First-principles data

gas-phase ion-pair formation e⁻ + GaMe2(NCO) → GaMe(NCO)⁺ + CH3⁻ + e⁻
functional: B2GP-PLYP-D3(BJ)//ωB97X-D3(BJ)
remark: not checked against measurements
thermochemical threshold energy at 0 K: 10.11 eV

gaseous AlMePh, name: methyl(phenyl)aluminium
functional: PBE0-D3(BJ)//ωB97X-D3(BJ)
remark: not checked against measurements
vertical ionization energy: 6.99 eV
adiabatic ionization energy: 6.11 eV
vertical electron affinity: 0.66 eV
adiabatic electron affinity: 1.01 eV
anion vertical detachment energy: 1.30 eV